First-principles data

hybrid DFT (HSE06) predicts that Ba₆SSe₃Te₂ (C2/m, No. 12) (remark: doubtful) has an effective mass of electrons of 0.40 m_e.

PET-MAD-S 1.6 (machine-learned potential) predicts that BaAgCl6 (R-3m) has a bulk modulus B0 of 29 GPa.